Computed values

| Crystal | Space group | System | Theory | Remark | Result |
|---|---|---|---|---|---|
| Nb5Co4Ru2Pt | Imm2 | - | r2SCAN | - | density of electronic states g(E) within roughly 0.4 eV on either side of the Fermi level 0.897 states/eV per atom |
| CoNi2Ga | P4/mmm | - | SCAN+rVV10 | - | density of electronic states g(E) within roughly 0.4 eV on either side of the Fermi level 0.550 states/eV per atom; spin polarization ratio near the Fermi energy -44.03 %; highest spin moment of any atom 1.724 μ_B |
| Sr4CdInSi2 | Pmm2 | - | MS-B86bl | - | density of electronic states g(E) within roughly 0.4 eV on either side of the Fermi level 0.559 states/eV per atom |
| Zr2O | P-31m, no. 162 | neutral Zr-site vacancy (VZr), supercell of 27 atoms | HSE06 | - | density of electronic states g(E) within roughly 0.4 eV on either side of the Fermi level 0.425 states/eV per atom |
| HfCo4Ge6 | I-42m | - | HISS | - | density of electronic states g(E) within roughly 0.4 eV on either side of the Fermi level 0.343 states/eV per atom |
| YPtCuGa2 | P4/nmm, no. 129 | - | HSE06 | - | density of electronic states g(E) within roughly 0.4 eV on either side of the Fermi level 0.429 states/eV per atom |
| Ca2Ir2GaSi | P4mm | Mg substituting for Ca (8-fold site), 1 in 8 | r2SCAN | - | density of electronic states g(E) within roughly 0.4 eV on either side of the Fermi level 0.339 states/eV per atom |
| Cu7P | Fm-3m, no. 225 | neutral P-site vacancy (VP), supercell of 32 atoms | HSEsol | - | density of electronic states g(E) within roughly 0.4 eV on either side of the Fermi level 0.228 states/eV per atom |
| CdSn2S3 | I4/mmm, no. 139 | - | LDA | - | density of electronic states g(E) within roughly 0.4 eV on either side of the Fermi level 0.089 states/eV per atom |
| Pd2Pt6Si | Immm, no. 71 | - | r2SCAN | - | density of electronic states g(E) within roughly 0.4 eV on either side of the Fermi level 0.915 states/eV per atom |
| YMnAlS4 | Imma | neutral Y-on-Mn antisite, 28-atom cell | SOGGA | not the ground state | density of electronic states g(E) within roughly 0.4 eV on either side of the Fermi level 0.127 states/eV per atom; spin polarization ratio near the Fermi energy -38.51 %; total spin magnetic moment of the cell 14.19 μ_B; highest spin moment of any atom 4.181 μ_B |
| nickel(II) telluride (NiTe) | R3m, no. 160 | P-on-Te substitution (PTe), sublattice concentration 1/15 | r2SCAN+SOC | - | density of electronic states g(E) within roughly 0.4 eV on either side of the Fermi level 0.502 states/eV per atom |
| L12 TiAl3 | Pm-3m | Pt substituting for Al, 1 in 24 | HSE06 | - | density of electronic states g(E) within roughly 0.4 eV on either side of the Fermi level 0.369 states/eV per atom |
| ordered Zr3In0.5Al0.5 | Pm-3, no. 200 | vanadium-on-Zr substitution, sublattice concentration 1/24 | PBEsol | - | density of electronic states g(E) within roughly 0.4 eV on either side of the Fermi level 1.124 states/eV per atom; spin polarization ratio near the Fermi energy 1.55 %; total spin magnetic moment of the cell 1.428 μ_B; highest spin moment of any atom 0.861 μ_B |
| neodymium ruthenate (Nd2Ru2O7) | I41/amd, no. 141 | N-on-O substitution (NO) (next to 4 Nd), sublattice concentration 1/28 | PBEsol | - | density of electronic states g(E) within roughly 0.4 eV on either side of the Fermi level 1.600 states/eV per atom; spin polarization ratio near the Fermi energy 60.70 %; total spin magnetic moment of the cell 20.74 μ_B; highest spin moment of any atom 2.772 μ_B |
| MnB2 | P6/mmm | neutral B vacancy, 24-atom cell | r2SCAN | - | density of electronic states g(E) within roughly 0.4 eV on either side of the Fermi level 0.249 states/eV per atom; total spin magnetic moment of the cell 0.000 μ_B; highest spin moment of any atom 2.660 μ_B |
| MnAu2Al | P63/mmc, no. 194 | neutral Au-on-Al antisite defect (AuAl), supercell of 32 atoms | SOGGA | - | density of electronic states g(E) within roughly 0.4 eV on either side of the Fermi level 0.370 states/eV per atom; spin polarization ratio near the Fermi energy -17.65 %; highest spin moment of any atom 4.049 μ_B |
| MoPt2Si3 | Pmc21, no. 26 | In-on-Si substitution (InSi) (next to 1 Mo, 5 Pt and 2 Si), sublattice concentration 1/12 | r2SCAN+SOC | - | density of electronic states g(E) within roughly 0.4 eV on either side of the Fermi level 0.202 states/eV per atom |
| ordered La4Ge2.5Sn0.5 | I-4, no. 82 | neutral La-site vacancy (VLa) (3-fold site), supercell of 28 atoms | HSE06 | - | density of electronic states g(E) within roughly 0.4 eV on either side of the Fermi level 0.500 states/eV per atom |
| Sr3HfNb2O9 | P4/mmm, no. 123 | neutral Sr-site vacancy (VSr) (site 1 of 2), supercell of 30 atoms | PBEsol | - | density of electronic states g(E) within roughly 0.4 eV on either side of the Fermi level 0.177 states/eV per atom |
| Heusler ScPd2In | Fm-3m | Ni substituting for Pd, 1 in 16 | PBEsol | - | density of electronic states g(E) within roughly 0.4 eV on either side of the Fermi level 0.532 states/eV per atom |
| Au5SiSb | P4/mmm, no. 123 | neutral interstitial Sb (Sb_i), supercell of 28 atoms | r2SCAN-L | - | density of electronic states g(E) within roughly 0.4 eV on either side of the Fermi level 0.317 states/eV per atom |
| Y2Sc4Sn3O2 | I4/mmm, no. 139 | - | HSE06 | - | density of electronic states g(E) within roughly 0.4 eV on either side of the Fermi level 0.432 states/eV per atom |
| Ba5LaO6 | C2/m, no. 12 | neutral Ba-site vacancy (VBa) (site 3 of 3), supercell of 36 atoms | r2SCAN | - | density of electronic states g(E) within roughly 0.4 eV on either side of the Fermi level 0.116 states/eV per atom |